* BBr3 + CH3C(O)OH → BBr2OC(CH3)(O) + HBr (gas-phase protonolysis): ωB97X-D3(BJ) internuclear separation of the reacting B–Br bond in the first reactant 1.89 Å, B-Br Mayer BO (reacting bond, reactant 1) 1.38, Hirshfeld stockholder charge of the first reactant's boron atom 0.09 e, reacting H-O bond distance in reactant 2 0.97 Å, Mayer bond order (MBO) of the reactive H–O bond in the second reactant 0.95